In-Ga-Zn oxide (amorphous, 1:4:1 metal atomic ratio), O atom (neighbours Ga at 1.89 Å (which has 4 O), Ga at 2.00 Å (5 O), Ga at 2.01 Å (4 O), In at 2.43 Å (6 O); 2.69 Å from the defect) at an O vacancy holding one H (charge 0; as H on metal; the missing O was bonded to 2 Ga; nearest metals Ga at 1.7 Å, Ga at 2.1 Å, Ga at 2.7 Å, Zn at 2.8 Å and Zn at 3.1 Å) / HSE06 on r2SCAN geometries (remark: a learned potential made the glass; it may ionize in a larger cell; this form is never the stable one in HSE06) / net s spin on the atom (in its PAW sphere): 0.009 electrons / net p spin on the atom (in its PAW sphere): 0.035 electrons
Si(100)-(2×1):Cl with one Cl per dimer atom, etch step Cl(g) → Cl (on the site's own Si), with the surface's Ge-Si parted (the first reaction of Cl• near the Si-Si back bond of (*Ge)(*Si)SiCl2; once the site has reacted with 1 Cl2; Ge in place of one of the site's Si neighbours), 1.18 nm² cell / transition-state theory on r2SCAN+rVV10 (remark: this method missed its lab check on barriers; another bond may react more easily; includes the strain of a crowded layer; semilocal DFT tends to lower or remove radicals' barriers) / log10 of the rate constant of crossing the barrier in s⁻¹ (from the adsorbed state, 25 °C): 10.7 / log10 of the rate constant of crossing the barrier in s⁻¹ (from the adsorbed state, 250 °C): 11.3 / log10 of the rate constant of crossing the barrier in s⁻¹ (from the adsorbed state, 600 °C): 11.6
HCHO/Mo(110) with 2.3 EtCp nm⁻² preadsorbed, 1.75 nm² cell / rev-vdW-DF2 / shortest bond from adsorbate C to surface Mo: 2.33 Å / shortest bond from adsorbate H to surface Mo: 2.04 Å / shortest bond from adsorbate O to surface Mo: 2.09 Å / longest C-H bond length within the adsorbate: 1.15 Å / C-O bond length within the adsorbate: 1.43 Å
ZrSiO4 [I41/amd], N on O's site, charge +3, spin 1, about C1 symmetry, nucleus: Si with 4 O at 1.58 to 1.77 Å, 2.41 Å from the atom with the most spin / PBEsol on HSE06 geometries (remark: this charge is never the stable one; a lower, rearranged state exists) / net spin on the atom (in its Voronoi cell): 0.023 electrons
Pt(111) (clean surface), C atom (bonded to H, O and 2 C) of intact adsorbed iPrOH, coverage 0.94 per nm² / r2SCAN+rVV10 / bond length C-H: 1.11 Å / bond length C-O: 1.47 Å / bond length C-C: 1.51 Å / height above the adsorbate-free surface's top heavy atom: 3.0 Å
a-SiO2 (4.1 OH/nm²), reaction (O)2Sn(NMe2)2* + H2O → (O)2Sn(NMe2)(OH)* + HNMe2 (co-reactant's ligand exchange; following O-H* + Sn(NMe2)4 → O-Sn(NMe2)3* + HNMe2 and then O-H* + O-Sn(NMe2)3* → (O)2Sn(NMe2)2* + HNMe2; the grafted Sn is bonded to two O of the surface), 1.45 nm² cell / RPBE//r2SCAN+rVV10 (remark: r2SCAN+rVV10 missed its lab check on barriers; one patch of a glass that a learned potential made) / activation barrier (from the adsorbed state): 0.87 eV / transition-state energy (relative to the separated reactants): 0.66 eV / reverse barrier (from the adsorbed products): 1.64 eV / overall barrier (largest rise from any state to a later one, desorption included): 0.87 eV
bond cleavage in N2O* to yield NO* and N* on Ru(0001) with an acetylacetonate adlayer of 2.5 ligands nm⁻², 1.59 nm² cell, acac: acetylacetonate / optB88-vdW//rev-vdW-DF2 (remark: the same calculation in rev-vdW-DF2 missed its lab check on clean surfaces' barriers; the clean surface's value is doubtful; the clean surface's cell may differ in width) / energy of the transition state less that on the clean surface, both relative to the gas: -0.16 eV
the gas-phase dissociative electron attachment e⁻ + Co(vtms)(CO)2(NO) → Co(vtms)(CO)2 + NO⁻, vtms: vinyltrimethylsilane / B2GP-PLYP-D3(BJ)//ωB97X-D3(BJ) (remark: not checked against measurements; spin-contaminated) / thermochemical threshold energy at 0 K: 1.08 eV